Simulation summary

| compound | space group | functional | result |
|---|---|---|---|
| Ru$_2$MnGe | P4/mmm | r2SCAN | ⟨q$_{Bader}$⟩(Ru) -0.53 e; ⟨q$_{Bader}$⟩(Mn) 0.78 e; ⟨q$_{Bader}$⟩(Ge) 0.28 e |
| Ca$_3$RhC$_4$ | C2/m | r2SCAN | ⟨q$_{Bader}$⟩(Ca) 1.44 e; ⟨q$_{Bader}$⟩(Rh) -0.69 e; ⟨q$_{Bader}$⟩(C) -0.91 e |
| Sr2Mg3In | R-3m | r2SCAN | ⟨q$_{Bader}$⟩(Sr) 1.21 e; ⟨q$_{Bader}$⟩(Mg) -0.04 e; ⟨q$_{Bader}$⟩(In) -2.29 e |
| Sc$_3$Rh$_2$PtGa$_3$ | P-62m | r2SCAN | ⟨q$_{Bader}$⟩(Sc) 1.60 e; ⟨q$_{Bader}$⟩(Rh) -1.63 e; ⟨q$_{Bader}$⟩(Pt) -1.62 e; ⟨q$_{Bader}$⟩(Ga) 0.02 e |
| CaCo$_2$Mn$_4$O$_{12}$ | P1 | r2SCAN+U+rVV10 | ⟨q$_{Bader}$⟩(Ca) 1.65 e; ⟨q$_{Bader}$⟩(Co) 1.49 e; ⟨q$_{Bader}$⟩(Mn) 1.98 e; ⟨q$_{Bader}$⟩(O) -1.05 e |
| Mg$_4$Zn$_3$Sn | P4/mmm | r2SCAN | ⟨q$_{Bader}$⟩(Mg) 1.51 e; ⟨q$_{Bader}$⟩(Zn) -1.44 e; ⟨q$_{Bader}$⟩(Sn) -1.72 e |
| NiIrSbO6 | P42nm | r2SCAN+U | ⟨q$_{Bader}$⟩(Ni) 1.42 e; ⟨q$_{Bader}$⟩(Ir) 2.11 e; ⟨q$_{Bader}$⟩(Sb) 3.03 e; ⟨q$_{Bader}$⟩(O) -1.09 e |
| La2MnIn8 | P4/mmm | r2SCAN | ⟨q$_{Bader}$⟩(La) 1.25 e; ⟨q$_{Bader}$⟩(Mn) 0.25 e; ⟨q$_{Bader}$⟩(In) -0.34 e |